Simulation summary

PBE0-D3(BJ)//ωB97X-D3(BJ) run on gas-phase ion-pair formation e⁻ + CoCp(CO)(NCMe) → CoCp(CO)⁻ + MeCN⁺ + e⁻, NCMe: acetonitrile (remark: not checked against measurements; the double hybrid and the other functionals disagree; a ground state's spin is unsure) finished: thermochemical threshold at 0 K = 11.42 eV
harmonic transition-state theory on r2SCAN+rVV10//rev-vdW-DF2 run on the reaction Mo(PF3)6* → Mo(PF3)5* + PF3* on Mo(110) precovered with 4.6 H per nm², 1.75 nm² cell (remark: the same calculation in rev-vdW-DF2 missed its lab check on clean surfaces' barriers; any barrier to entering the layer is left out; only an estimate, as no saddle converged; may be too fast, as any rise to the separated fragments isn't counted) finished: log10 of the probability of reaction per impinging gas molecule at 300 °C, provided the layer does not block it = 0.0
HSE06 hybrid DFT run on C-type Y₂O₃, Mn interstitial defect (Mnᵢ) finished: nearest-neighbour distance d_NN of Mn (neighbour: O), charge +4 = 1.93 Å, nearest-neighbour distance d_NN of Mn (neighbour: O), charge +3 = 1.94 Å, nearest-neighbour distance d_NN of Mn (neighbour: O), charge +2 = 1.95 Å, nearest-neighbour distance d_NN of Mn (neighbour: O), charge +1 = 1.91 Å, nearest-neighbour distance d_NN of Mn (neighbour: O), charge 0 = 1.82 Å, nearest-neighbour distance d_NN of Mn (neighbour: O), charge -1 = 1.84 Å
r2SCAN+rVV10//rev-vdW-DF2 run on N₂H₄ adsorbed on Ru(0001) already carrying 5.9 Cl adatoms per square nanometre, supercell area of 1.02 nm² (remark: the same calculation in rev-vdW-DF2 missed its lab check on clean surfaces) finished: adsorption energy E_ads (negative = bound) = -2.03 eV, adsorption energy relative to that on the clean surface (positive = destabilized) = -0.12 eV
HSE06-D3(BJ)//r2SCAN+rVV10 run on hydroxylated monoclinic HfO₂(1̄11) surface with terminal and bridging OH densities of 2.3 and 2.3 nm⁻², respectively, reaction O-H* + Cu(hfac)(vtms) → O-Cu(vtms)* + Hhfac (first ligand exchange; vtms = vinyltrimethylsilane), 1.31 nm² supercell (remark: r2SCAN+rVV10 missed its lab check on barriers; a higher saddle may lie on the way; a lower path may exist; other bonds change too; the path ends above the lowest product, and the step's own rise may be far lower) finished: max(E_j − E_i) over all states i and later states j of the reaction path, including the desorbed state = 2.61 eV
r2SCAN meta-GGA run on IrO₂ (space group P4₂/mnm, tetragonal), tantalum impurity atoms dissolved, element-rich limits at μ_i = μ_i(pure element) or where a vacancy formation energy reaches zero, other compounds neglected (remark: not checked against measurements; this route is in doubt) finished: equilibrium interstitial diffusion activation energy Q in the Ir-rich limit, measured from its lowest-energy site = 6.86 eV, equilibrium interstitial diffusion activation energy Q in the O-rich limit, measured from its lowest-energy site = 9.72 eV
r2SCAN + one-dimensional multiphonon theory with HSE06 coupling run on beta-Ga2O3 (space group C2/m), Au on Ga's site, on the Ga site with 6 O neighbours at a mean 2.00 Å, net spin 0 μB at charge 0 and 1 μB at charge -1 (remark: the host also self-traps holes; other routes probably dominate; such values missed their lab check badly, and real capture can be far faster) finished: direct nonradiative multiphonon hole capture cross section at T = 300 K, initial charge state -1 = 2.5e-18 cm²
HSE06 hybrid DFT run on an O vacancy with added Cl near the interface of SiO2 on Si3N4, 0.2 Å into the amorphous Si3N4 from interface 1 (remark: one site in one model; the defect moves or rebonds away from this site; not checked against measurements) finished: ΔE of the passivation reaction with Cl₂ molecules as reference, E_F = midgap of a-Si₃N₄ (ΔE < 0 exothermic) = -0.61 eV, energy change on passivation from HCl, evolving 1/2 H₂, with the Fermi level at midgap of amorphous Si₃N₄ (exothermic < 0) = 0.37 eV
rev-vdW-DF2 run on reaction HfH(cyclo[CCHCHCHCH])Cl* → HfHCl* + cyclo[CCHCHCHCH]* on Hf/N-terminated HfN(100) (remark: this method missed its lab check; DFT didn't follow the whole path) finished: energy barrier for the surface reaction from the adsorbed initial state = 2.12 eV
HSE06 hybrid DFT run on diamond cubic Si (space group Fd-3m), Bi on Si's site next to In on Si's site, in its lowest form at each charge finished: relaxation volume ΔV_rel of the 0 charge state = 25.8 Å3, biaxial strain coefficient of the formation energy, (001) plane, tensile strain positive, charge state q = 0 = -199 meV/%, rate of change of the formation energy with uniaxial-stress tensile strain along [110], q = 0, lowest value over orientations = -99 meV/%, maximum ∂E_form/∂ε over orientations, uniaxial tension along [110] with lateral relaxation, charge state 0 = -87 meV/%
rev-vdW-DF2 run on PtF6 adsorbed on Si-terminated PtSi(011) (axes b < a < c) precovered with 3.8 N(CH3)2 per nm², supercell area of 1.58 nm² (remark: includes a transfer of charge that depends on the cell, and is probably overstated; an adsorbed state may be short-lived; only a state on top of the layer, and a chemisorbed one may have been missed) finished: length of the longest Pt-F bond within the adsorbed species = 1.97 Å
DFT (PBEsol) run on amorphous InGaZnO₄ with a surface OH density of 6.9 nm⁻², band of the O-H stretch of OH bonded to two Zn (one mode per cell) at the reacting site before the step O-H* + Si(OEt)4 → O-Si(OEt)3* + EtOH, 1.2 nm² surface cell (remark: such values missed their lab check in r2SCAN+rVV10; one small patch, and a learned potential made the glass) finished: harm. freq. = 3712 cm^-1
r2SCAN+rVV10 run on H-terminated 4H-SiC(0001) (one H per surface Si atom), etch step (*C)3Si• + CF3I(g) → (*C)3SiI + CF3(g) (the dangling bond taking I from CF3I), cell area 0.98 nm² (remark: not checked against measurements; on the hexagonally stacked one of this polytype's two terraces) finished: relative energy of the separated products (separated reactants = 0) = -1.01 eV, reaction energy from separated reactants to adsorbed products = -1.10 eV, energy required to desorb the volatile reaction product = 0.09 eV
r2SCAN ΔSCF on r2SCAN+rVV10 geometries run on bare Ir(111), Co atom (bonded to 4 C, and to 2 Ir of the surface) of intact adsorbed dicobalt hexacarbonyl tert-butylacetylene, coverage 0.63 per nm² (remark: its lab check passed, but had no case like this; partly dissociated, with a bond stretched by over 18%; its calibration, in a metal, may not carry over; at best metastable, as a reacted form is lower; less sure for a transition metal in a compound) finished: Co 2p3/2 binding energy (referenced to the Fermi level, calibrated to one measured line) = 778.83 eV
HSE06 hybrid DFT run on BN (space group F4̄3m, cubic), Zn interstitial defect (Znᵢ) (remark: a lower state may be missing; the guest may have taken a host atom's site; not converged with the cell's size; the host's gap may be too narrow; this method missed its lab check) finished: E(2+/0) - E_VBM = 2.62 eV, E_CBM - E(2+/0) = 3.17 eV, E(0/2-) - E_VBM = 5.02 eV, E_CBM - E(0/2-) = 0.77 eV
HSE06 on r2SCAN+rVV10 geometries run on polar Pca2₁ Hf₀.₅Zr₀.₅O₂ containing Gd on 12.5% of cation sites together with compensating O-site vacancies on 3.12% of O sites, film orientation (111), +2% biaxial strain, single quasi-random Hf₁₄Zr₁₄Gd₄O₆₂ supercell, lowest unconstrained path located for switching 32 formula units (remark: the polar phase is strongly distorted; 4f levels left out) finished: theoretical band-gap energy (at the transition state) = 4.9 eV
r2SCAN meta-GGA run on amorphous In-Ga-Zn oxide (In:Ga:Zn = 1:1:4), O atom (bonded to 1 In, 1 Ga and 1 Zn; 3.13 Å from the defect) at an O vacancy holding one H (charge -1; as H on metal; the missing O was bonded to 1 In, 1 Ga and 2 Zn; nearest metals Ga at 1.9 Å, Zn at 2.1 Å, In at 2.4 Å, Zn at 2.6 Å and In at 3.3 Å) (remark: such values missed their lab check; a learned potential made the glass; it may ionize in a larger cell; metals trap two of the electrons, and in HSE06 such forms are almost never as stable as charge +1) finished: nuclear quadrupole coupling constant C_Q of ¹⁷O = 4.95 MHz, asymmetry η_Q of the quadrupole coupling tensor = 0.56
r2SCAN meta-GGA run on Zn2SnO4 (P4122) with F on 3.12% of the O sites (1.5×10²¹ cm⁻³), periodic array of neutral dopants, site beside 3 Zn and 1 Sn, at the undoped r2SCAN lattice, a competing form, moved to the site beside 2 Zn and 2 Sn, site symmetry 1 (remark: not checked against measurements) finished: relative energy with respect to the preferred configuration with site symmetry 1 = 0.25 eV, mean nearest-neighbour distance of fluorine = 2.282 Å, shortest nearest-neighbour bond length at the fluorine atom = 2.166 Å, longest bond length around F = 2.444 Å, F displacement from the substitutional site = 0.13 Å
PBE0-D3(BJ)/SMD//B3LYP-D4 run on H₃O⁺-assisted Si–O bond scission of Si(OH)F₂-OH by aqueous HF, reactants plus 3 explicit H2O, preformed etchant complex conc. 1 M, associative mechanism (remark: this method missed its lab check) finished: G(TS1) − G(separated reactants) for Si–F bond formation with H transfer at 25 °C = 48.0 kJ mol⁻¹, Gibbs free energy at 25 °C of adduct intermediate Int1 referenced to the infinitely separated reactants = 23.4 kJ mol⁻¹, relative free energy at 25 °C of the adduct formed as the second intermediate, with the sum of the isolated reactants set to zero = 10.8 kJ mol⁻¹
PBEsol + harmonic transition-state theory on rescaled r2SCAN geometries and vibrations run on TaN (space group P6̄2m, hexagonal), Br hopping between interstitial positions, kick-out configuration with Br in place of N at the energy minimum, transport along the fastest axis [001], 1 bar Br₂ atmosphere, hypothetical dilute solution with no compound forming (remark: not checked against measurements; the small cell strains the interstitial, raising its energy; the small cell strains the saddle, raising its energy; one saddle of the network is mostly a move of host atoms, with an assumed prefactor; a lower path may have been missed) finished: log₁₀ of the permeability Φ (atoms m⁻¹ s⁻¹) at 100 °C = -148.3, log₁₀ of the permeability Φ (atoms m⁻¹ s⁻¹) at 400 °C = -74.4, log₁₀ of the permeability Φ (atoms m⁻¹ s⁻¹) at 800 °C = -40.2
transition-state theory on RPBE//r2SCAN+rVV10 run on Ti(0001) with a terrace Br density of 3.4 per nm², etch step *TiBr2 + *Br → TiBr3(g) (the Ti is an adatom, and takes Br from the terrace), 1.19 nm² supercell (remark: not checked against measurements; a higher saddle may lie on the way; its electronic state is in doubt; r2SCAN+rVV10's magnetism here may be an artefact; the products lie above the transition state) finished: log10[k(25 °C)/s⁻¹] for crossing the barrier = 10.9, log10[k(250 °C)/s⁻¹] for crossing the barrier = 11.7, log10[k(600 °C)/s⁻¹] for crossing the barrier = 12.1
DD-PBE0 on HSE06 geometries run on wurtzite AlN (space group P6₃mc, hexagonal), C substitutional on N complexed with a Hf substitutional on Al (C_{N}–Hf_{Al}), charge -1, spin 1/2, about Cs symmetry, nucleus: Al with 4 N at 1.90 to 1.94 Å, 2.95 Å from the atom with the most spin, mean of 2 alike (remark: the isotropic part lacks core polarization) finished: ²⁷Al isotropic hyperfine coupling constant = 18.7 MHz, axial part b of the aluminum-27 hyperfine interaction (A∥ = A_iso + 2b) = 10.3 MHz
r2SCAN molecular dynamics run on GaN(101̄0) terminated by one OH per surface Ga atom and one H per surface N atom, recoil ejection of NH from the surface, individual trajectory after a 8.318 eV surface-normal kick toward the vacuum on NH as a whole, linked to the slab by 3 N–Ga bonds, its N located 2.22 Å below the uppermost atom, 0.99 nm² cell at 0 K finished: kinetic energy of NH along the surface normal at t = 5.36 fs = 6.76 eV, kinetic energy of NH along the surface normal at t = 11.88 fs = 3.40 eV, kinetic energy of NH along the surface normal at t = 20.65 fs = 1.22 eV, kinetic energy of NH along the surface normal at t = 36.99 fs = 0.63 eV, kinetic energy of NH along the surface normal at t = 55.36 fs = 0.42 eV, kinetic energy of NH along the surface normal at t = 80.17 fs = 0.26 eV
rev-vdW-DF2//r2SCAN+rVV10 run on initially bare Rh(100), after adsorbing 3.5 H per nm², reaction 1/2 H2(g) → H(surface), 1.15 nm² cell (remark: r2SCAN+rVV10 missed its lab check) finished: average ΔE of reaction over the coverage range from zero to the present coverage = -0.52 eV, mean reaction energy between 0.9 nm⁻² and this coverage = -0.52 eV
PBE0-D3(BJ)/SMD//B3LYP-D4 run on Zr-O bond cleavage of the Zr silicate cluster model ZrF₃-OSi(OH)₃ by acid hydrolysis with H₃O⁺ in water, reactants plus 3 explicit H2O, etchant conc. 1 M, hydrolysis route (remark: this method missed its lab check; the change with temperature is unreliable; B3LYP-D4 and ωB97M-V disagree, so the saddle may be misplaced; the metal has fewer neighbors than in many solids, so may react far more easily than its film; the metal may hold too few waters; ωB97M-V's barriers on metals are below measured ones; forms with a further bridge, which can be much lower, were left out) finished: log10 k (Eyring, per bond, k in s⁻¹, 80 °C, 1 M etchant) = 9.0, log10 k (Eyring, per bond, k in s⁻¹, 160 °C, 1 M etchant) = 9.7
r2SCAN meta-GGA run on α-Al₂O₃ (space group R3̄c, rhombohedral), Ti interstitial defect (Tiᵢ) (remark: may be far off, from a poor partition) finished: Bader charge of the Ti atom in charge state -2 = 0.25 e
harmonic transition-state theory on RPBE//rev-vdW-DF2 run on cleavage of SiH₄* into SiH₃* + H* on a CoSi₂(111) slab terminated by Si and pre-covered by 0.7 iPr-dad per nm², 1.49 nm² cell, iPr-dad: 1,4-diisopropyl-1,4-diazabutadiene (remark: DFT didn't follow the whole path) finished: log10 of the reverse rate constant in s⁻¹ at 300 °C, per site at unit coverages = 2.6, log10 of the probability of reaction per impinging gas molecule at 300 °C, provided the layer does not block it = -6.7
harmonic transition-state theory on optB88-vdW//rev-vdW-DF2 run on ring-opening step cyclo[C(CHCH)CCCHCH]* → CHCHCCHCHCC* on the Al-terminated NiAl(100) surface (remark: the same calculation in rev-vdW-DF2 missed its lab check on barriers) finished: log10(k_f/s⁻¹) at 200 °C = -6.1, log10(k_f/s⁻¹) at 300 °C = -2.8, log10(k_f/s⁻¹) at 400 °C = -0.4, log10(k_−1/s⁻¹), reverse step, T = 300 °C = 0.3
RPBE//r2SCAN+rVV10 run on clean (110) surface of InSb, reaction PH2C(CH3)3(g) → PHC(CH3)3* + H* (dissociative adsorption; PHC(CH3)3 goes to the In atom and H to the Sb atom) at two bonded surface atoms (bare In and bare Sb), 1.80 nm² supercell (remark: r2SCAN+rVV10 missed its lab check on barriers) finished: activation energy with respect to the adsorbed reactant = 1.54 eV, apparent barrier referenced to separated reactants = 1.35 eV, reverse barrier = 0.86 eV
PBEsol (partly with r2SCAN force constants) + T-matrix and Boltzmann transport run on zinc-blende GaP (space group F4̄3m, cubic), Ru substitutional on Ga (Ru_{Ga}), q = +1, defect density 1×10²⁰ cm⁻³, without phonon-carrier scattering (remark: the same calculation in r2SCAN missed its lab check on dopants that give free carriers; the defect's scattering is probably a little low; from a small supercell, whose images affect the defect strongly) finished: relative lowering of the 300 K lattice thermal conductivity = 29 %, increase in thermal resistivity at 300 K = 4.2 m K/kW
DFT (PBEsol) run on wurtzite GaN with 8.33% Ca and 8.33% Hf on the cation sublattice, film orientation (0001), -2% biaxial strain, single quasi-random Ga₄₀Ca₄Hf₄N₄₈ supercell, lowest unconstrained path located for switching 48 formula units (remark: not checked against measurements) finished: transition-state energy for polarization switching, relative to the initial polar state = 102.5 meV per formula unit
rev-vdW-DF2 run on sublimation Zr2(C6H15NSi)2(NMe2)4(s) → Zr2(C6H15NSi)2(NMe2)4(g) (C6H15NSi has SMILES CC[Si]([N-2])(CC)CC), molecular crystal, P21/c symmetry, primitive-cell Z = 2, hypothetical structure with the Ti analogue as template (remark: this method missed its lab check on differences between like compounds; this functional's sublimation energies depend on the pseudopotentials) finished: static-lattice sublimation energy = 147.1 kJ mol⁻¹, ΔH_subl at T = 298 K = 145.3 kJ mol⁻¹, ΔE (crystal → unrelaxed gas-phase molecules) = 160.0 kJ mol⁻¹, negative of the monomer deformation energy in the crystal (−E_def) = -13.0 kJ mol⁻¹